DFT results

Formula & Space group & Theory & Average volume per atom [Å3/atom] \\
\hline
LiPtNiGa & F-43m & PBEsol & 12 \\